Simulation summary

amorphous-phase InGaZnO4, O atom (bonded to 2 In and 2 Zn; 2.70 Å from the defect) at an O vacancy (charge 0; the missing O was bonded to 3 In and 1 Zn; nearest metals Zn at 1.6 Å, In at 1.6 Å, In at 2.3 Å, In at 2.5 Å and Ga at 3.6 Å)
functional: LAK on r2SCAN geometries
remark: such values missed their lab check; a learned potential made the glass; the sign means little, as η is near 1
¹⁷O C_Q: 2.55 MHz